Calculated properties

crystal & space group & case & method & substitution energy [eV] \\
\hline
ZrTi2TaN4 & No. 10 & Sb_Ta center, sublattice concentration 1/4 & r2SCAN+D3(BJ) & 6.00 \\